Computed values

r2SCAN meta-GGA predicts that Li$_{2}$Au$_{2}$Ni in P4/mmm ((1,1) superlattice) (remark: doubtful: the average over energy may be far from the value at the Fermi level itself, and can even change the other way) has a density of states N(E) averaged over approximately E$_{F}$ ± 0.4 eV of 0.506 states/eV per atom.
DFT (PBEsol) gives NaLiTi2S4 in P2/m (1 + 1 superlattice) a density of states N(E) averaged over approximately E$_{F}$ ± 0.4 eV of 0.489 states/eV per atom.
DFT-LDA predicts that VWB4 in Pmma (2 + 2 superlattice) has a density of states N(E) averaged over approximately E$_{F}$ ± 0.4 eV of 0.462 states/eV per atom.
MS-PBEl gives WRh2 in Cmcm a density of states N(E) averaged over approximately E$_{F}$ ± 0.4 eV of 0.696 states/eV per atom.